Q: What does r2SCAN meta-GGA give for HP2-SiS<sub>2</sub> [P2<sub>1</sub>/c]?
A: The electron effective mass along the b axis is 0.69 m0, the electron effective mass at 2° from the a axis is 0.74 m0 and the effective electron mass at 2° to the ab-plane normal is 4.7 m0.

Q: What does r2SCAN+rVV10 give for SrIn<sub>2</sub>As<sub>2</sub> [P2/m]?
A: The electron m* at 15° relative to the c axis is 0.26 m0 and the electron mass transverse to that direction is 0.11 m0.